Within GFN1-xTB (tight binding), In4PAs2Sb (Amm2) (remark: without LO-TO splitting) is found to have an ω_max(Γ) of 325 cm^-1.